Simulation summary

Compound & Symmetry & Case & Method & Remark & Volume [Å³ per atom] \\
\hline
Ta$_{3}$Co$_{5}$ & Cmmm & at 16 GPa & EAM (force field) & doubtful: it relaxed to a cell whose proportions differ from the given one's by over 8% & 12.2 \\
pyrite-type platinum pernitride & - & - & r²SCAN+rVV10 & - & 9.3 \\
ZrSnSe$_{2}$Te$_{2}$ & P$\bar{3}$m1 & - & rev-vdW-DF2 & - & 27.9 \\
TaMo3S7Se & P3m1 & - & HSE06+D3(BJ) & - & 17.3 \\
Al$_{2}$TaNbO$_{8}$ & Pnc2 & at 12 GPa & GGA-PBEsol & - & 9.6 \\
Na$_{2}$ScInCl$_{6}$ & R3 & R3 order with 25% unlike pairs & GGA-PBEsol & - & 25.6 \\
Fe$_{3}$Mn$_{2}$PdNi$_{6}$ & Pmm2 & - & MACE-MPA-0 (machine-learned potential) & - & 11.8 \\
TiCrAl6 & P4/mmm & - & PET-OMat-S (machine-learned potential) & - & 15.1 \\